Calculated properties

With r2SCAN molecular dynamics, we obtain for the recoil ejection of H from the surface of Si(111):H (1 H per top Si) + 2.6 HCl/nm² (kick along the outward normal to the H atom, which has 1 H-Si bond to the surface and lies 0.70 Å below the highest atom, 1.15 nm² cell at 0 K, one trajectory after a recoil of 3.776 eV) a H restoring force (t = 2.12 fs) of 3.03 eV/Å, a H restoring force (t = 4.94 fs) of 2.46 eV/Å, a H restoring force (t = 9.27 fs) of 0.76 eV/Å and a H restoring force (t = 15.63 fs) of 0.30 eV/Å.